Calculated properties

O vacancy near the amorphous Hf$_{0.5}$Zr$_{0.5}$O$_{2}$/amorphous SiO$_{2}$ interface, 5.4 Å into the amorphous SiO2 from interface 1, total charge 0, reaction: Si-Si + H2 → Si-H + H-Si by HISS (remark: one path at one site in one model; not checked against measurements) → energy of the initial state relative to the neutral site alone and H2 in the gas -0.02 eV, energy of the transition state relative to the neutral site alone and H2 in the gas 3.48 eV